First-principles data

An H atom (of a hydroxyl; nearest O at 0.976 and 1.95 Å; its O has Ga at 1.89 Å (which has 4 O), Zn at 2.05 Å (3 O), Zn at 2.26 Å (5 O)) at interstitial H (charge -1; as a hydroxyl; nearest metals Zn at 2.4 Å, Zn at 2.5 Å, Ga at 2.5 Å, Ga at 2.8 Å and In at 3.2 Å) in a-InGaZnO (In:Ga:Zn = 1:1:4) was studied in LAK on r2SCAN geometries (remark: such values missed their lab check, which had only other elements; a learned potential made the glass; it may ionize in a larger cell; metals trap two of the electrons, and in HSE06 such forms are almost never as stable as charge +1; includes a lasting rearrangement of the glass), where its ²H quadrupole coupling constant C_Q equals 0.264 MHz and its asymmetry parameter η of the electric field gradient tensor equals 0.01.
Within rev-vdW-DF2, SiCl3I(a) → SiCl3(a) + I(a) on CoSi(100)-Co/Si (remark: not checked against measurements) is found to have a ΔE of reaction with adsorbates at infinite separation of -1.40 eV.
Within a collision-limit estimate on r2SCAN-D4//PBE0-D3(BJ), the gas-phase reaction PtMe2(tmeda) → PtMe2 + tmeda (tmeda: tetramethylethylenediamine) (remark: not checked against measurements) is found to have a log10 of an upper bound on the high-pressure rate constant in s⁻¹ at 200 °C of -1.7, a log10 of an upper bound on the high-pressure rate constant in s⁻¹ at 300 °C of 2.1 and a log10 of an upper bound on the high-pressure rate constant in s⁻¹ at 400 °C of 4.7.
MoOCl4 adsorbed on Cl-terminated Si(100)-(2×1) with one Cl per dimer atom (0.85 intact molecules per nm²) was studied in r2SCAN+rVV10 (remark: the gap nearly closes, so it's sensitive to the cell and method), where its net charge of the adsorbed species by Bader partitioning equals -0.01 e and its adsorption-induced vacuum level shift equals 0.23 eV.
An O vacancy with added 2 H (charge +2; 2.0 Å into the amorphous In3GaZn2O8 from the interface; nearest its centre are H at 1.2 Å, O at 1.2 Å and H at 1.3 Å) in a stack of amorphous Al2O3 on amorphous In3GaZn2O8 was studied in PBEsol on HSE06 geometries (remark: atoms' shifts narrowly missed their lab check; one small model of the interface; includes a wider rearrangement of the stack; the passivant doesn't stay bonded at the defect), where its defect-induced initial-state Zn 2p core-level shift for one atom 4.7 Å from the defect center equals 0.78 eV.
Within r2SCAN ΔSCF on HSE06 geometries, a C atom (bonded to 1 O at 1.48 Å and 3 Si at 1.89 to 1.91 Å; 3.2 Å from the defect's centre; 0.8 Å into the 4H-SiC from the interface at the C face (000-1) of 4H-SiC) at a C dangling bond (backed by three Si) with added F (charge 0; at the interface at the C face (000-1) of 4H-SiC) in a stack of 4H-SiC with SiO2 films on its polar faces (model 3) (remark: atoms' shifts narrowly missed their lab check; one small model of the interface) is found to have a C 1s binding energy minus its average over interior sites of the 4H-SiC without the defect of 1.70 eV.
Randomly placed Au atoms on Al sites in AuAl [P21/m] (6.0 per 100 lattice sites, or 12% of the Al sites) was studied in r2SCAN on PBEsol geometries (remark: the perfect host distorts too; a cell changed shape, which a film might not allow), where its DOS at E_F equals 0.21 states/(eV atom).
Within LAK ΔSCF on r2SCAN geometries, an In atom (neighbours O at 2.13, 2.14, 2.15, 2.17, 2.28 and 2.30 Å; nearest metal In at 3.13 Å) in am-In2O3 (defect-free, melt-quenched sample 1) (remark: not checked against measurements; a learned potential made the glass) is found to have an E_B(In 3d) − ⟨E_B(In 3d, defect-free film)⟩ of -0.18 eV.
A Hf atom (bonded to 4 I) of gaseous hafnium tetraiodide (HfI4) (single molecule in vacuum) was studied in RPBE ΔSCF on r2SCAN+rVV10 geometries (remark: its lab check passed, but lacked some of these elements; less sure for a transition metal in a compound), where its hafnium 4f7/2 core-electron binding energy shift (ΔCEBE) from Hf bonded to 4 Cl in gaseous HfCl4 equals -1.00 eV.
Within r2SCAN, an O atom (bonded to 1 In and 3 Zn; 3.00 Å from the defect) at interstitial H (charge +1; as a hydroxyl; nearest metals Zn at 2.3 Å, Zn at 2.4 Å, Zn at 2.4 Å, Zn at 2.6 Å and Zn at 2.6 Å) in amorphous In-Zn oxide (In:Zn = 1:3) (remark: such values missed their lab check; a learned potential made the glass) is found to have a C_Q(¹⁷O) of 1.32 MHz and an asymmetry parameter η of the electric field gradient tensor of 0.78.
Within PBEsol on r2SCAN+rVV10 geometries, perovskite-phase SrTiO3 with 2 yttrium substituted for titanium and 1 oxygen vacancy for every 4 formula units (cell relaxed to zero stress, most favorable configuration found, in space group Pm, pseudocubic coordinate system with a ≤ b ≤ c) (remark: not checked against measurements) is found to have an average Born effective charge of Y along the a axis of 4.44 e, an avg. Y Born effective charge (BEC, bb component) of 4.36 e, an average Born effective charge of Y along the c axis of 4.19 e, an average Born effective charge of O along the a axis of -2.60 e, an avg. O Born effective charge (BEC, bb component) of -2.69 e and an average Born effective charge of O along the c axis of -2.33 e.
the gas-phase reaction P(vinyl)3 → PH(vinyl)2 + C2H2 was studied in ωB97M(2)//PBE0-D3(BJ) (remark: not checked against measurements), where its heat of reaction at 298 K (ΔH, negative if exothermic) equals 162.3 kJ/mol.
wurtzite AlN doped with 8.33% Gd on the cation sites ((0001) film, +1% biaxial strain, one Al44Gd4N48 SQS, single-domain) was studied in r2SCAN+rVV10 (remark: not checked against measurements), where its elastic modulus C11 equals 340 GPa, its elastic modulus C12 equals 127 GPa, its elastic modulus C13 equals 112 GPa, its elastic modulus C33 equals 312 GPa and its elastic modulus C44 equals 111 GPa.
the gas-phase reaction WF6 + Si(NH2)4 → W(NHSi(NH2)3)F5 + HF (second reactant: a molecular model of an amino group; surface modeled: silicon nitride) was studied in transition-state theory with Eckart tunneling on ωB97M-V//ωB97X-D3(BJ) (remark: not checked against measurements; another of the model's groups binds in the highest saddle, which may lie too low), where its log₁₀ reaction probability per collision (100 °C, high-pressure limit) equals -15.0, its log₁₀ reaction probability per collision (200 °C, high-pressure limit) equals -13.1, its log₁₀ reaction probability per collision (300 °C, high-pressure limit) equals -11.9 and its log₁₀ reaction probability per collision (400 °C, high-pressure limit) equals -11.1.
Trimethylaluminium adsorbed on a full inhibitor layer of aniline (bound by aniline → C6H6N* + ½ H2; 2.0 per nm²), less one molecule per cell, on bare (110) face of tungsten (1.48 nm² periodic slab model) was studied in transition-state theory on rev-vdW-DF2//r2SCAN+rVV10 (remark: not checked against measurements; with estimated vibrations), where its E_a(molecular desorption, 250 °C) in the Arrhenius rate law equals 1.89 eV, its log10 of the rate coefficient for molecular desorption in s⁻¹ at 150 °C equals -3.2, its log10 of the rate coefficient for molecular desorption in s⁻¹ at 250 °C equals 1.1 and its log10 of the rate coefficient for molecular desorption in s⁻¹ at 350 °C equals 4.0.
the dissociative (e,2e) reaction of gas-phase SiFBr leading to neutral SiBr and the F⁺ ion was studied in r2SCAN-D4//ωB97X-D3(BJ) (remark: not checked against measurements), where its 0 K thermochemical threshold energy equals 23.70 eV.